Calculated properties

MS-PBEl run on Cd6HgSeTe6 (space group R3m), Br-on-Te substitution (Br_Te) (site 4 of 6), 1 in 18 (remark: doubtful: it includes the strain energy of another functional's geometry) finished: energy of substitution = 0.31 eV
DFT (LDA) run on hexagonal Sb2Te (space group P-3m1), Br substituting for Te (3-fold site), 1 in 12 (remark: doubtful: it includes the strain energy of another functional's geometry) finished: energy of substitution = -0.38 eV
rVV10 run on Cu3AlTe4 (space group P-43m), Sn-on-Al substitution (Sn_Al), 1 in 4 (remark: doubtful: it includes the strain energy of another functional's geometry) finished: energy of substitution = 1.18 eV
SG4 run on Mg3WO6 (space group R-3), Mo substituting for W (site 1 of 2), 1 in 4 (remark: doubtful: it includes the strain energy of another functional's geometry) finished: energy of substitution = 0.98 eV
PET-OMAD-S (machine-learned potential) run on MgPb3Sn2S6 (space group P3m1), Ge-on-Pb substitution (Ge_Pb) (site 1 of 3), 1 in 9 finished: energy of substitution = 0.64 eV
DFT-PBEsol run on Hf2NbPd9 (space group P4/mmm), Ti substituting for Hf, 1 in 4 finished: energy of substitution = 0.75 eV
r2SCAN+D3(BJ) run on Ga8Te4Se3S (space group P1), I-on-Se substitution (I_Se) (site 2 of 3), 1 in 6 (remark: doubtful) finished: energy of substitution = 1.33 eV
DFT-PBEsol run on BaRh2P2 (space group I4/mmm), Ni-on-Rh substitution (Ni_Rh), 1 in 10 finished: energy of substitution = 0.68 eV
r2SCAN+D3(BJ) run on NbSn3S8 (space group P3m1), Sb-on-S substitution (Sb_S) (site 3 of 8), 1 in 24 (remark: doubtful: the cells may differ in a second way, such as a distortion that only some of them made, so their differences needn't come from the stated change) finished: energy of substitution = 2.56 eV
DFT-HSE06 run on TaPO5 (space group P4/nmm), As-on-P substitution (As_P), 1 in 8 (remark: doubtful: it includes the strain energy of another functional's geometry) finished: energy of substitution = 4.25 eV
SG4 run on ScInTe2 (space group R3m), Bi-on-Te substitution (Bi_Te) (site 1 of 2), 1 in 14 (remark: doubtful: it includes the strain energy of another functional's geometry) finished: energy of substitution = 1.35 eV
r2SCAN+D3(BJ)-ATM run on orthorhombic CuGeO3, Sb-on-Cu substitution (Sb_Cu), 1 in 8 (remark: not the ground state) finished: energy of substitution = 0.16 eV
DFT-PBEsol run on Nb2C (space group P-3m1), Fe-on-Nb substitution (Fe_Nb), 1 in 18 finished: energy of substitution = 1.58 eV
r2SCAN+SOC run on Ti3TaIn2C2 (space group P3m1), W-on-Ta substitution (W_Ta), 1 in 4 (remark: doubtful: it includes the strain energy of another functional's geometry) finished: energy of substitution = 1.05 eV
SevenNet-0+D3(BJ) (machine-learned potential) run on Ga7BAs4Sb4 (space group Amm2), Fe-on-Ga substitution (Fe_Ga) (site 3 of 5), 1 in 14 finished: energy of substitution = 1.20 eV
MS-PBEl run on rock-salt TiC (space group Fm-3m), Rh substituting for Ti, 1 in 16 (remark: doubtful: it includes the strain energy of another functional's geometry) finished: energy of substitution = 3.77 eV
DFT-PBEsol run on RuIr7 (space group Fm-3m), Pt-on-Ir substitution (Pt_Ir) (next to 12 Ir), 1 in 28 finished: energy of substitution = 0.22 eV
PET-OMAD-S (machine-learned potential) run on Cd3Zn5S2Te6 (space group Cm), Ga substituting for Cd (next to 1 S and 3 Te), 1 in 6 finished: energy of substitution = 0.20 eV
DFT-r2SCAN run on Pt2AgS4 (space group I41/amd), Br-on-S substitution (Br_S), 1 in 16 finished: energy of substitution = 0.36 eV
PET-MAD-S 1.6 (machine-learned potential) run on Ti4AlGeC2 (space group P-6m2), Si substituting for Ge, 1 in 4 finished: energy of substitution = 0.11 eV
DFT-r2SCAN run on Ba2PdZn4Ge3 (space group C222), Ga substituting for Zn (site 1 of 3), 1 in 12 (remark: doubtful: it includes the strain energy of another functional's geometry) finished: energy of substitution = -0.05 eV
r2SCAN-L run on ZrRhSn (space group P-62c), Bi substituting for Sn, 1 in 12 (remark: doubtful: it includes the strain energy of another functional's geometry) finished: energy of substitution = 0.89 eV
revTPSS run on Ta2Mo2CN (space group P-3m1), B-on-C substitution (B_C), 1 in 4 (remark: doubtful: it includes the strain energy of another functional's geometry) finished: energy of substitution = 0.45 eV
r2SCAN+D3(BJ) run on L12 Pt3Sn, Al-on-Pt substitution (Al_Pt), 1 in 24 finished: energy of substitution = -0.48 eV
DFT-HSE06 run on PtNi3Cu2Al4 (space group P3m1), Cd substituting for Al (next to 3 Al, 2 Ni and 3 Pt), 1 in 16 (remark: doubtful: it includes the strain energy of another functional's geometry) finished: energy of substitution = 1.64 eV
DFT-r2SCAN run on chalcopyrite AgInS2 (space group I-42d), Zn-on-In substitution (Zn_In), 1 in 8 finished: energy of substitution = 0.78 eV
DFT-r2SCAN run on TiSi2 (space group P3212), Mn-on-Ti substitution (Mn_Ti), 1 in 9 finished: energy of substitution = 1.28 eV
DFT-PBEsol run on Ca2SnO4 (space group Pbam), Zr-on-Sn substitution (Zr_Sn), 1 in 4 finished: energy of substitution = -4.83 eV
DFT (LDA) run on 6R-TaSe2 (space group R3m), Ba substituting for Ta (site 2 of 2), 1 in 8 (remark: doubtful: it includes the strain energy of another functional's geometry) finished: energy of substitution = 2.42 eV
rev-vdW-DF2 run on SrCa2Cu2 (space group P4/mbm), Hf-on-Sr substitution (Hf_Sr), 1 in 6 (remark: doubtful: it includes the strain energy of another functional's geometry) finished: energy of substitution = 0.82 eV
DFT-PBEsol run on MgPb2SnS4 (space group P-1), Bi substituting for Mg, 1 in 4 (remark: doubtful) finished: energy of substitution = 2.45 eV
DFT-r2SCAN run on CdSb2O6 (space group P-31m), As-on-Sb substitution (As_Sb), 1 in 6 (remark: doubtful) finished: energy of substitution = 0.93 eV